Calculations on the complex formed by As on a lattice site and an O interstitial (As_Si–O_i) in silicon (charge +1, Cs symmetry, local vibrational mode: the 2nd highest of 2, mostly of atoms other than the defect's O) with r2SCAN yield an ω_harm of 632 1/cm, a harmonic vibrational frequency (64-site supercell, single k-point) of 640 1/cm and a harmonic vibrational frequency with ¹⁸O substituted for ¹⁶O at the defect O atom of 630 1/cm.